At the PBEsol ΔSCF on r2SCAN+rVV10 geometries level, an O atom (bonded to O and Si of the surface) of adsorbed atomic O on a-SiO2 with F coverage of 4.1 nm⁻² (coverage 0.69 × 10¹⁴ cm⁻²) (remark: its lab check passed, but had no case like this; one small patch, and a learned potential made the glass; the surface is metastable, as it has a lower form; a bond of the surface opens; less sure, as electrons probably drifted into a level that the hole pulls down) shows an O 1s binding energy (referenced to the vacuum level of the adsorbate-free surface, calibrated to one measured line) of 539.69 eV and an O 1s binding energy shift relative to the substrate peak of 0.91 eV.